Q: What does r2SCAN give for Hf2V3Co (R-3m)?
A: The plasma energy (a) is 2.6 eV and the plasma energy (c) is 3.0 eV.

Task: estimate the PBEsol + SOC result for HfNiAu (I4mm).
Answer: plasma energy (a) 4.6 eV and plasma energy (c) 3.5 eV

Task: estimate the r2SCAN result for tetragonal ordered Hf$_{0.5}$Ti$_{0.5}$N (I4$_1$/amd).
Answer: plasma energy (a) 7.8 eV and plasma energy (c) 6.2 eV

Task: estimate the r2SCAN result for rhombohedral Ba$_2$Mg$_{17}$ (R-3m).
Answer: plasma energy 3.3 eV, root mean square Fermi speed 0.44 ×10⁶ m/s, states of both spins at Fermi level 0.59 per eV per atom, electron phonon coupling lambda 0.36, transport electron phonon coupling 0.35 and phonon energy below which half of the transport coupling lies 19 meV

Task: estimate the r2SCAN result for orthorhombic ZrMoSi (Pnma).
Answer: plasma energy 3.0 eV, root mean square Fermi speed 0.36 ×10⁶ m/s, states of both spins at Fermi level 0.44 per eV per atom, electron phonon coupling lambda 0.36, transport electron phonon coupling 0.35 and phonon energy below which half of the transport coupling lies 23 meV

Task: estimate the r2SCAN result for tetragonal TiNb$_2$B$_2$ (P4/mbm).
Answer: plasma energy 4.5 eV, root mean square Fermi speed 0.39 ×10⁶ m/s, states of both spins at Fermi level 0.61 per eV per atom, electron phonon coupling lambda 0.41, transport electron phonon coupling 0.43 and phonon energy below which half of the transport coupling lies 27 meV

Task: estimate the r2SCAN result for Ti5Al2C3 (R-3m).
Answer: plasma energy 3.5 eV, root mean square Fermi speed 0.45 ×10⁶ m/s, coupling weighted logarithmic mean phonon energy 36 meV, coupling weighted root mean square phonon energy 44 meV, lambda times mean square phonon energy 360 meV² and phonon energy below which half of lambda lies 34 meV

Q: What does r2SCAN give for rhombohedral Sc$_3$Zr$_5$N$_8$ (R-3m)?
A: The plasma energy is 6.6 eV, the root mean square Fermi speed is 0.85 ×10⁶ m/s, the coupling weighted logarithmic mean phonon energy is 36 meV, the coupling weighted root mean square phonon energy is 43 meV, the lambda times mean square phonon energy is 1100 meV² and the phonon energy below which half of lambda lies is 34 meV.

Q: What does PBEsol + SOC give for tetragonal SrYSn$_6$ (P4/mmm)?
A: The plasma energy is 5.9 eV, the root mean square Fermi speed is 0.86 ×10⁶ m/s, the coupling weighted logarithmic mean phonon energy is 8.6 meV, the coupling weighted root mean square phonon energy is 10 meV, the lambda times mean square phonon energy is 74 meV² and the phonon energy below which half of lambda lies is 8.5 meV.

Task: estimate the r2SCAN result for orthorhombic LaSn (Cmcm).
Answer: plasma energy 2.9 eV, root mean square Fermi speed 0.38 ×10⁶ m/s, states of both spins at Fermi level 0.72 per eV per atom, electron phonon coupling lambda 0.37, transport electron phonon coupling 0.43 and phonon energy below which half of the transport coupling lies 11 meV

Q: What does PBEsol + SOC give for rhombohedral Sc$_2$Ga$_2$Te (R-3m)?
A: The plasma energy (a) is 2.6 eV and the plasma energy (c) is 2.9 eV.

Task: estimate the PBEsol result for Zr3P (P42/n).
Answer: plasma energy 1.7 eV, root mean square Fermi speed 0.16 ×10⁶ m/s, states of both spins at Fermi level 0.79 per eV per atom, electron phonon coupling lambda 0.47, transport electron phonon coupling 0.46 and phonon energy below which half of the transport coupling lies 18 meV